First-principles data

| formula | space group | system | method | remark | result |
|---|---|---|---|---|---|
| AgNiSbS3 | P2_12_12_1 | nickel-on-silver antisite | r2SCAN with HSE06 band edges | - | E_ZPL (hole capture, initial charge 0) 0.87 eV; lattice relaxation energy for hole capture by the 0 charge state 0.07 eV; luminescence peak if a centre of charge 0 captures a hole radiatively 0.80 eV; PL FWHM (300 K, hole capture, initial charge 0) 0.14 eV |
| aluminum tantalate | C2/m | fluorine substitutional on oxygen, site multiplicity 4, Wyckoff letter i, coordinates 0.14, 0, 0.03 | r2SCAN with HSE06 band edges | - | E_ZPL (hole capture, initial charge 0) 4.82 eV; lattice relaxation energy for hole capture by the 0 charge state 0.66 eV; average vibrational quantum for hole capture by a center of charge 0 98 meV; lower bound on the Huang–Rhys factor S for hole capture in charge state 0 6.7; classical barrier for nonradiative hole capture in charge state 0 6.55 eV; luminescence peak if a centre of charge 0 captures a hole radiatively 4.16 eV |
| Mg4SnSe6 | Cc | tin monovacancy | r2SCAN+rVV10 with HSE06 band edges | further charges may be stable | E_ZPL (hole capture, initial charge -2) 1.83 eV; lattice relaxation energy for hole capture by the -2 charge state 0.45 eV; average vibrational quantum for hole capture by a center of charge -2 22 meV; lower bound on the Huang–Rhys factor S for hole capture in charge state -2 20.1; classical barrier for nonradiative hole capture in charge state -2 1.08 eV; luminescence peak if a centre of charge -2 captures a hole radiatively 1.39 eV |
| In2AlSb3 | I-4m2 | oxygen substitutional on antimony, Wyck. 4f, x/a = 0, y/b = 0.5, z/c = 0.58 | r2SCAN+rVV10 with HSE06 band edges | - | E_ZPL (hole capture, initial charge 0) 0.47 eV; lattice relaxation energy for hole capture by the 0 charge state 0.38 eV; average vibrational quantum for hole capture by a center of charge 0 14 meV; lower bound on the Huang–Rhys factor S for hole capture in charge state 0 27.5; classical barrier for nonradiative hole capture in charge state 0 0.01 eV |